[optB88-vdW//r2SCAN+rVV10] bare TiN(100) surface, reaction Mo(CO)6 → Mo(CO)5* + CO* at a full inhibitor layer of hexanethiol (bound by HexSH → C6H13S* + ½ H2; 5.6 per nm²), less one molecule per cell,, 1.78 nm² cell (remark: not checked against measurements; from a constrained structure, not a true saddle): apparent barrier (transition state vs. separated reactants) = 5.97 eV, E_TS − E_IS, with the adsorbed state as initial state (IS) = 6.68 eV, increase in TS energy caused by the inhibitor, relative to the uninhibited surface, each at its best site = 6.78 eV
[rev-vdW-DF2//r2SCAN+rVV10] bare Mo(110), Mo(CO)6 adsorbed on a full inhibitor layer of octylphosphonic acid (bound by OctPO3H2 → PC8H18O3* + ½ H2; 5.9 per nm²), less one molecule per cell,, 1.54 nm² cell (remark: not checked against measurements; the reference layer relaxed to a lower form): molecular adsorption energy, E(surface + molecule) − E(surface) − E(molecule) = -0.50 eV
[transition-state theory on r2SCAN+rVV10] clean ruthenium (0001) surface, reaction imidazole → C3H3N2* + H* (by C-H scission), 1.01 nm² cell, gas at 10 Pa (remark: this method missed its lab check on sticking probabilities; a lower path may exist; assumes that the H is carried off): log10(net TOF / s⁻¹) at 150 °C, without competing reactions = 4.5, log10(net TOF / s⁻¹) at 250 °C, without competing reactions = 4.4, log10(net TOF / s⁻¹) at 350 °C, without competing reactions = 4.4, log10(net TOF / s⁻¹) at 450 °C, without competing reactions = 4.4
[transition-state theory on optB88-vdW//r2SCAN+rVV10] aminated m-HfO2(001) (3.8 μ-NH2 and 3.8 μ-OH per nm²), reaction O-H* + MoO2Cl2 → O-MoO2Cl* + HCl at a full inhibitor layer of aniline (bound by aniline + NH2* → C6H6N* + NH3; 3.8 per nm²), less one molecule per cell,, 1.06 nm² cell, gas at 10 Pa (remark: not checked against measurements; from a constrained structure, not a true saddle; the slab has a lower form; the true top may be higher; with estimated vibrations): lg(k/s⁻¹) for the reaction starting from the adsorbed state, 400 °C = 4.2